First-principles data

crystal; symmetry; case; theory; computed electronic band gap [eV]
FeTlAl; #107; with the lattice vectors of FeGeAl; r²SCAN; 0.0
MgScPt4Ga2; #38; with the lattice vectors of MgScPt4Si2; MGGAC; 0.0
PbGeSeO6; #149; uniaxial [0001] strain of +0.75%; Hartree-Fock; 10.9
VCo4Si5; #156; -; r²SCAN; 0.0
AuNi2InSn4; #164; -; r2SCAN+SOC; 0.0
CsGdTe2; #194; -; HSE06; 1.7
Ba2TlPCl2; #187; +3% (0001) biaxial strain; HSE06@PBE; 1.1
KAlTe2; #84; +1.5% (001) biaxial strain; evGW0@PBEsol; 3.7
C6H10Cl4N4Pd; P-1; at 1.5 GPa; HSE06+D3; 3.5
NiLi2Mn2O6; #146; -; HSE06; 3.2
YRu; Pm-3m; -; HSE06; 0.0
Ag3AuZn2O8; #2; with the lattice vectors of Ag3AuCd2O8; evGW0@r2SCAN; 2.1